DFT results

r2SCAN run on AlZn4Sc5 (P4/mmm), (101) surface, 13.0 Å slab finished: WF = 3.63 eV
r2SCAN+SOC run on Nb3Rh (Fm-3m), neutral Nb-on-Rh antisite, 32-atom cell, Nb-rich (remark: doubtful: it includes the strain energy of another functional's geometry) finished: formation energy = -0.43 eV
AM05 run on TiRu3Al2 (P-3m1), (11-20) surface, 8.5 Å film finished: WF = 4.42 eV
optPBE-vdW run on Al2Ga2BAs5 (R3m), neutral B-on-Ga antisite defect (BGa) (site 1 of 2), 40-atom supercell, referenced to the pure elements (remark: doubtful: it includes the strain energy of another functional's geometry) finished: formation energy = 1.00 eV